Calculated properties

r2SCAN predicts that RbLi4Cu3Cl12 [Im-3] has a Curie Weiss temperature of 8.1 K.

r2SCAN gives orthorhombic NpHgBi2O8 [Cmmm] a quadrupole coupling size (Hg) of 433 MHz and a highest NQR line (Hg) of 222 MHz.

r2SCAN gives tetragonal GaIrMn2 [P4/mmm] a field gradient Vzz (Ir) of -24.1 ×10²¹ V/m² and a field gradient's asymmetry (Ir) of 0.00.

r2SCAN predicts that the 197Au Mössbauer parameters of tetragonal Al2AuY3 [P4/mmm] has a quadrupole splitting (Au) of -0.13 mm/s.

r²SCAN with HSE06 band edges predicts that La on Ba's site in Ba(NO3)Cl [Pnma] (in equilibrium with the phases into which the crystal would decompose) has a formation energy with Fermi level in mid gap of 1.73 eV.

r2SCAN gives the 197Au Mössbauer parameters of orthorhombic AuAg [Pmmn] a quadrupole splitting (Au) of 0.55 mm/s, a field gradient Vzz (Au) of 4.86 ×10²¹ V/m² and a field gradient's asymmetry (Au) of 0.65.

r²SCAN+U predicts that monoclinic CoP2O7 [P2_1] has an elastic constant (C46) of -25.2 GPa.

r²SCAN+rVV10 predicts that P312 SrGeTeO6(0001) on P-3m1 La2O3(0001) has an interface dipole of -2.35 eV.

r²SCAN with HSE06 band edges gives a vanadium atom occupying a Nb lattice site in double perovskite NbDySr2O6 (at the allowed chemical potentials that minimize its formation energy) (remark: further charges may be stable) a formation energy with Fermi level at valence band top (charge +1) of 0.31 eV, a formation energy with Fermi level at valence band top (charge 0) of 1.30 eV, a formation energy with Fermi level at valence band top (charge -1) of 4.51 eV and a formation energy with Fermi level at valence band top (charge -2) of 8.51 eV.

r2SCAN gives orthorhombic PtNbTi2 [Ama2] an elastic constant (C11) of 338 GPa.

r²SCAN+U with HSE06's shift predicts that amorphous Bi60La25Nb15 oxide (remark: a learned potential made the glass) has a calculated Tauc gap of 3.293 eV and a refractive index at 633 nm of 2.276.

r2SCAN gives monoclinic Al2Ag2SeS3 [C2] (remark: signs depend on the cell's orientation) a second-harmonic coefficient (d23) of -4.95 pm/V, a second-harmonic coefficient (d14) of -3.75 pm/V, a second-harmonic coefficient (d16) of 2.72 pm/V and a second-harmonic coefficient (d22) of -1.25 pm/V.

r2SCAN predicts that orthorhombic Zn2IrZr [Pmmn] has a quadrupole coupling size (Ir) of 165 MHz and a highest NQR line (Ir) of 84.6 MHz.

r²SCAN+rVV10 predicts that Fe3Al2Si4(010) on top of Sr3GeO(100) has an interface dipole of 2.33 eV.

r²SCAN with HSE06 band edges gives Mn on Cu's site in LaBiCu2O2S2 [P4mm] (in the growth that favours it most) (remark: further charges may be stable) a formation energy with Fermi level at valence band top (charge +1) of 0.16 eV.

r2SCAN predicts that cubic IrFeNbMg [F-43m] has a states at the Fermi level per eV per atom of its element (Nb 4d) of 0.34, a states at the Fermi level per eV per atom of its element (Fe 3d) of 1.10 and a states at the Fermi level per eV per atom of its element (Ir 5d) of 0.28.

r²SCAN+rVV10 predicts that glassy Sb7Se93 has a mean coordination of 2.069 and a formation energy of 0.041 eV/atom.

r2SCAN gives orthorhombic MnCrTi [Imma] a Curie Weiss temperature of 129 K, a magnon bandwidth of 595 meV, a spin wave stiffness of 1070 meV Å² and an exchange stiffness of 9.4 pJ/m.

r2SCAN gives monoclinic CdCu2GeTe2S2 [C2] a rms displacement along one axis at 298 K (Cu) of 0.132 Å, a rms displacement along one axis at 298 K (Cd) of 0.126 Å, a rms displacement along one axis at 298 K (Ge) of 0.095 Å, a rms displacement along one axis at 298 K (Te) of 0.102 Å and a rms displacement along one axis at 298 K (S) of 0.102 Å.

r2SCAN predicts that tetragonal Al3PtY [I4mm] has a field gradient Vzz (Pt) of 2.45 ×10²¹ V/m² and a field gradient's asymmetry (Pt) of 0.00.

r²SCAN + SOC predicts that orthorhombic TiFeKS3 [Cmcm] has an orbital moments (spins along a, Fe) of 0.056 μB and an orbital moments (spins along c, Fe) of 0.053 μB.

r²SCAN + SOC gives Fe5Co6Si [Immm] a magnetic anisotropy constant of 0.12 MJ/m³, a magnetic anisotropy energy of 0.0094 meV per magnetic atom, a magnetic anisotropy field of 0.14 T, a magnetic hardness parameter of 0.18 and a bound on the energy product of 228 kJ/m³.

r2SCAN gives the 193Ir Mössbauer parameters of tetragonal Pt3IrLa2Si4 [P-4m2] a quadrupole splitting (Ir) of -2.69 mm/s, a field gradient Vzz (Ir) of -17.5 ×10²¹ V/m² and a field gradient's asymmetry (Ir) of 0.00.

r2SCAN predicts that cubic Au4YSb [F-43m] has a field gradient Vzz (Au) of -24.6 ×10²¹ V/m², a field gradient's asymmetry (Au) of 0.00, a quadrupole coupling size (Au) of 326 MHz and a highest NQR line (Au) of 163 MHz.